trigonal RuKTeO6(11-20) [P312, No. 149], 7.8 Å thick layer / DFT-HSE06 (remark: not the ground state) / surface formation energy: 0.5 J/m2
tetragonal ordered Mg0.5Hg0.5Te(110) [I-42d, No. 122], 13.7 Å thick layer / DFT-PBEsol / surface formation energy: 0.3 J/m2
orthorhombic InRuZr(110) [Cmcm, No. 63], 8.1 Å thick layer / DFT-PBEsol / surface formation energy: 1.8 J/m2
Sc4AsSe3 [I4/mmm], (100) surface, 5.4 Å film / DFT-PBEsol / surface formation energy: 0.5 J/m2
trigonal ordered YPt2In0.5Ga0.5(10-10) [P-3m1, No. 164], 11.5 Å thick layer / HISS+SOC (remark: doubtful: it includes the strain energy of another functional's geometry) / surface formation energy: 1.8 J/m2
MgLaY [I4mm], (100) surface, 5.6 Å film / PET-MAD-S 1.6 (machine-learned potential) / surface formation energy: 0.9 J/m2
tetragonal Ru4VZr5(110) [P4/mmm, No. 123], 9.1 Å thick layer / DFT-HSE06 (remark: doubtful: it includes the strain energy of another functional's geometry) / surface formation energy: 2.0 J/m2
tetragonal Sr2TeH2(100) [I4/mmm, No. 139], 12.3 Å thick layer / DFT-HSE06 (remark: doubtful: it includes the strain energy of another functional's geometry) / surface formation energy: 0.8 J/m2
tetragonal CrMoTa4(110) [P4/mmm, No. 123], 11.2 Å thick layer / DFT-PBEsol / surface formation energy: 2.8 J/m2
tetragonal Ag2RuSc3(110) [P4/mmm, No. 123], 6.9 Å thick layer / DFT-r2SCAN / surface formation energy: 1.5 J/m2
monoclinic Ni3Pt(010) [C2/m, No. 12], 6.5 Å thick layer / MEAM (force field) / surface formation energy: 1.9 J/m2
orthorhombic VZr2N3(010) [Immm, No. 71], 8.9 Å thick layer / DFT-r2SCAN (remark: doubtful: it includes the strain energy of another functional's geometry) / surface formation energy: 1.6 J/m2
scheelite-type MoCaO4(101), 9.5 Å thick layer / DFT-PBEsol / surface formation energy: 0.6 J/m2
tetragonal AlRuMo(110) [I4mm, No. 107], 6.2 Å thick layer / BEEF-vdW (remark: doubtful: it includes the strain energy of another functional's geometry) / surface formation energy: 2.5 J/m2
hexagonal Zn3Co2Hf3(10-10) [P-62m, No. 189], 11.6 Å thick layer / DFT-HSE06 (remark: doubtful: it includes the strain energy of another functional's geometry) / surface formation energy: 2.3 J/m2
ScPt2Si [Cmcm], (010) surface, 4.9 Å film / DFT-r2SCAN / surface formation energy: 1.9 J/m2